Computed values

## Mg diffusion along the coincidence interface between Cu (111) and Ti (0001), matched at 4:3 surface cells, rotated by 30°, Ti strained by -0.6% and -0.6%
r2SCAN results
remark: this method missed its lab check; an idealized interface
segregation energy from its most stable site in bulk Cu (negative if bound): 0.00 eV

## RuTi [Pm-3m, no. 221], rhodium substituting for titanium
optB86b-vdW on r²SCAN geometries results
remark: not checked against measurements
solution energy (against bulk Rh and bulk Ti): 2.40 eV

## wurtzite AlN [P63mc], Zr on Al's site next to a vacancy of Al, charge 0, spin 1, about Cs symmetry
DD-PBE0 on HSE06 geometries results
net spin on all the Al atoms: 0.02 electrons
net spin on all the N atoms: 1.98 electrons
net spin on all the Zr atoms: 0.00 electrons

## zinc-blende CdTe [F-43m], interstitial Al
HSE06 results
remark: a lower state may be missing; a further charge may be stable; this method missed its lab check
highest stable charge: 3 e
lowest stable charge: 0.00 e

## the gas-phase ion-pair formation e⁻ + MgCl(NMe2) → MgCl⁻ + NMe2⁺ (rearranged) + e⁻
ωB97M-V//ωB97X-D3(BJ) results
remark: not checked against measurements
thermochemical threshold energy at 0 K: 7.01 eV

## MgO [Fm-3m], Ga on Mg's site next to N on O's site, in its lowest form at each charge
HSE06 results
remark: not checked against measurements
change in formation energy at a hydrostatic volume change of -1.5% (charge 0): 29 meV
change in formation energy at a hydrostatic volume change of +1.5% (charge 0): -27 meV
change in formation energy at -2% biaxial strain in the (001) plane in the most favourable orientation (charge 0): 32 meV
change in formation energy at +2% biaxial strain in the (001) plane in the most favourable orientation (charge 0): -95 meV
change in formation energy at -1% strain under uniaxial stress along [110] in the most favourable orientation (charge 0): 8 meV
change in formation energy at +1% strain under uniaxial stress along [110] in the most favourable orientation (charge 0): -22 meV

## V_O in a-In-Ga-O (In:Ga = 1:2), mean over samples
HSE06 + transition-state theory with r²SCAN prefactors results
remark: a learned potential made the glass; not checked against measurements
log10 of the defect's diffusivity in cm²/s (at 100 °C, Fermi level at the conduction band minimum, with trapping at charge 0): -21.4

## a-In–Ga–Zn–O with cation ratio In:Ga:Zn = 1:4:1, O atom (bonded to 1 In, 2 Ga and 1 Zn; 3.08 Å from the defect) at interstitial H (charge +1; as a hydroxyl; nearest metals Ga at 2.2 Å, Zn at 2.4 Å, Ga at 2.7 Å, In at 2.8 Å and In at 2.9 Å)
HSE06 on r²SCAN geometries results
remark: such values missed their lab check; a learned potential made the glass
quadrupole coupling C_Q of ¹⁷O: -1.67 MHz

## diffusion of the interstitial F in bulk CsCl-type RuAl
r2SCAN results
remark: not checked against measurements
migration barrier: 0.12 eV

## layered hexagonal phase of GaN containing zinc at 16.7% and germanium at 16.7% of the cation sites, constrained to stay flat, stress-free, one quasi-random Ga32Zn8Ge8N48 cell
r²SCAN+rVV10 results
effective coordination number of Ga: 3.5
mean bond length of Ga: 1.938 Å
effective coordination number of Zn: 3.4
mean bond length of Zn: 1.997 Å
effective coordination number of Ge: 3.9
mean bond length of Ge: 1.902 Å

## C54-type TiSi2(001), clean and reconstructed, after N adsorption at 11.5 nm⁻², 1.57 nm² cell
r²SCAN+rVV10 results
remark: a rebuilt layer, which a real surface needn't reach
number of broken back bonds in the cell: 37

## bond scission in adsorbed SiCl3CH3 yielding SiCl2CH3* + Cl* on the Ni/Si termination of NiSi(010) (Miller indices for b < a < c)
rev-vdW-DF2 results
remark: this method missed its lab check
activation barrier from the adsorbed reactant: 0.76 eV
energy of the transition state relative to the gas-phase reactant: 0.34 eV

## LiF (100), ligand transfer F* + SiI(CH3)3 → I* + SiF(CH3)3, which hands I to a top Li atom (originally bonded to 5 F), 1.18 nm² cell
ωB97M-V//r²SCAN+rVV10 results
remark: not checked against measurements; the product has a lower form
reaction energy (from the separated reactants to the separated products): 1.16 eV
desorption energy of the gaseous product: 1.12 eV

## OH-terminated m-ZrO2(-111) (4.5 bridging OH nm⁻²), C atom (bonded to 3 H and N; C-N 1.47 Å; one of 3 alike) of intact adsorbed Zr(NEtMe)4, coverage 0.75 per nm²
PBEsol ΔSCF on r²SCAN+rVV10 geometries results
remark: its lab check passed, but had no case like this; a bond of the surface opens
core-level C 1s binding energy (from the vacuum level of the adsorbate-free surface, calibrated to one measured line): 289.61 eV

## otherwise clean germanium(001)-2×1, strained by −3.0% in-plane, reaction SiH2Cl* → SiH2* + Cl* (decomposition of an adsorbed fragment; the group's Cl moves to a surface Ge atom that is three or more bonds from its site, and its Si atom bonds to a surface Ge atom that is two bonds from its site) at the two atoms of one dimer (Ge-SiH2Cl and Ge-Cl), 2.41 nm² cell
RPBE//r²SCAN+rVV10 results
remark: not checked against measurements; the reference surface relaxed to a lower form
reaction energy (to the product, at the best site found): 0.09 eV

## gaseous GeCl2(OH)2, name: dichlorodihydroxygermane
binary-encounter-Bethe (BEB) theory on Hartree-Fock orbitals with an ωB97M-V threshold results
remark: this method missed its lab check
peak total electron-impact ionization cross section: 11.5 Å²

## an As vacancy near the interface of pseudomorphic In0.5Ga0.5P on GaAs(001), 4.9 Å into the GaAs from interface 1, at a site bonded to 4 Ga
TASK results
remark: one site in one model; the same calculation in HSE06 missed its lab check
transition level above valence band of GaAs (+1/-1): 0.63 eV

## Si(100)-(2×1), with one F on each dimer atom, etch step F(g) → F (on its neighbour Si), with the surface's Si-Si parted (the first reaction of F• near the Ge-Si back bond of (*Si)2(*SiF)GeF; Ge in place of the reacting Si atom), 1.18 nm² cell
r²SCAN+rVV10 results
remark: this method missed its lab check on barriers; another bond may react more easily; no saddle was found; semilocal DFT tends to lower or remove radicals' barriers
activation barrier (from the start of the path): 0.00 eV

## titanium trialuminide (TiAl3) [I4/mmm, no. 139], vacancy-mediated migration of manganese, starting from Mn on Al's site and a vacancy of Al, whose lowest pair has Mn moved to Ti's site
optB86b-vdW on r²SCAN geometries results
remark: not checked against measurements; a lower, disordered structure isn't counted; the host rearranges differently round the pair and the lone vacancy
solute-vacancy binding energy (positive if they attract): 0.24 eV

## gas-phase ion-pair formation e⁻ + Mg(EtCp)(OH) → Mg(OH)⁺ + EtCp⁻ + e⁻
r²SCAN-D4//ωB97X-D3(BJ) results
remark: not checked against measurements
thermochemical threshold energy at 0 K: 9.16 eV

## 4H-silicon carbide, boron substituting for carbon adjacent to beryllium substituting for silicon, 4H polytype, charge 0, spin 1/2, on the hexagonal site of Si and the quasi-cubic site of C, about Cs symmetry, nucleus: Si with 3 C at 1.87 to 1.90 Å and 1 B at 1.96 Å, 1.96 Å from the atom with the most spin, mean of 2 alike
HSE06 results
remark: this charge is never the stable one; probably depends on the cell's size; the isotropic part lacks core polarization
isotropic ²⁹Si hyperfine coupling a: 3.95 MHz
axial ²⁹Si hyperfine coupling b (A∥ = a + 2b): -7.22 MHz

## cubic yttrium oxide, aluminum substituting for yttrium adjacent to an oxygen monovacancy, charge -1, spin 1/2, on the Y site with 6 O at a mean 2.28 Å, about C1 symmetry, nucleus: Al with 2 O at 1.80 to 1.81 Å, part of the defect, 3.31 Å from the atom with the most spin
DD-PBE0 on HSE06 geometries results
quadrupole coupling eQVzz/h of ²⁷Al: 20.7 MHz
net spin on the atom (in its Voronoi cell): 0.108 electrons

## HfO2/SiO2 on Si(001), O atom (bonded to 3 Hf at 2.00 to 2.12 Å; 2.6 Å from the defect's centre; 4.5 Å into the amorphous HfO2 from the SiO2/HfO2 interface nearest the channel's upper face) at an O vacancy (charge +2; 3.5 Å into the amorphous HfO2 from the SiO2/HfO2 interface nearest the channel's upper face) in a stack
HSE06 results
remark: one small model of the interface; atoms move off their sites; the defect has rebonded away from its first site
intrinsic-atomic-orbital (IAO) charge of O (ground state): -0.77 e

## polar Pca2₁ HfO2 containing Lu on 6.25% of cation sites together with compensating O-site vacancies on 1.56% of O sites, (001) film at 0% biaxial strain, one quasi-random Hf30Lu2O63 cell, uniform polarization reversal through the tetragonal structure
LDA results
remark: the same calculation in r2SCAN+rVV10 missed its lab check; real films switch at far lower fields
intrinsic coercive field from the path's steepest slope (forward): 14.3 MV/cm
intrinsic coercive field from the path's steepest slope (backward): 13.7 MV/cm